When Hf5CN4 (R-3m, rhombohedral) is calculated with DFT (r2SCAN), the nearest neighbours (Hf–C) is 2.26 Å and the nearest neighbours (Hf–N) is 2.26 Å. When In7S10 (R32, rhombohedral) is calculated with r²SCAN+rVV10, the nearest neighbours (In–S) is 2.40 Å. We ran DFT (r2SCAN) on YTa3N6 (P21/m, monoclinic) and found that its nearest neighbours (Ta–N) is 2.00 Å and its nearest neighbours (Y–N) is 2.40 Å. We ran DFT (r2SCAN) on rutile GeO2 (P42/mnm, tetragonal) and found that its nearest neighbours (Ge–O) is 1.88 Å. When Sc5SiTe5 (C2/m, monoclinic) is calculated with r²SCAN+rVV10, the nearest neighbours (Sc–Si) is 2.69 Å and the nearest neighbours (Sc–Te) is 2.86 Å. We ran DFT (r2SCAN) on Zr7O8N4 (P-1, triclinic) and found that its nearest neighbours (Zr–N) is 2.06 Å and its nearest neighbours (Zr–O) is 2.07 Å. We ran DFT (r2SCAN) on alpha-Al2O3 and found that its nearest neighbours (Al–O) is 1.86 Å. We ran DFT (r2SCAN) on Nb4GaC3 (P63/mmc, hexagonal) and found that its nearest neighbours (Nb–C) is 2.17 Å and its nearest neighbours (Nb–Ga) is 2.85 Å. When MnP-type WP (Pnma) is calculated with DFT (r2SCAN), the nearest neighbours (W–P) is 2.46 Å. When β-NaCaAlF6 is calculated with DFT (r2SCAN), the nearest neighbours (Al–F) is 1.81 Å, the nearest neighbours (Na–F) is 2.18 Å and the nearest neighbours (Ca–F) is 2.25 Å. When CaGa2 (P63/mmc, hexagonal) is calculated with DFT (r2SCAN), the nearest neighbours (Ga–Ga) is 2.64 Å and the nearest neighbours (Ca–Ga) is 2.98 Å. We ran r²SCAN+rVV10 on C9H6N3O7Tb (P-1, triclinic) and found that its nearest neighbours (O–H) is 0.98 Å, its nearest neighbours (N–H) is 1.03 Å, its nearest neighbours (C–H) is 1.08 Å, its nearest neighbours (C–O) is 1.25 Å, its nearest neighbours (C–N) is 1.31 Å and its nearest neighbours (C–C) is 1.38 Å.